Computed values

Formula, Space group, Case, Method, Remark, "Distance from the Al atom to its nearest neighbour, Se (charge +3) [Å]", "Distance from the Al atom to its nearest neighbour, Se (charge +1) [Å]"
α-GeSe, Pnma, interstitial Al, DD-RSH-CAM, this charge state isn't settled, 2.39, 2.43